Calculated properties

Formula, Case, Method, Remark, Segregation energy relative to a substitutional site in bulk WSi2 (negative = favorable segregation) [eV]
Cu substituting for W at the coincidence interface of tetragonal WSi2(110) with Si-terminated 3C-SiC(111), "substituting on the most compressed W site, one solute atom per 0.71 nm², matched at 4:9 surface cells, rotated by 0.2°, SiC strained by -1.7% and -2.5%", r²SCAN, "not checked against measurements; an idealized interface, with no sites tried inside the SiC", -1.23
Ti replacing W at the (103)[010] STGB in C11b WSi2, "solute swapped for a W atom 2.0 Å from the plane of the boundary, one per 1.00 nm² of boundary area", r²SCAN, not checked against measurements, -0.37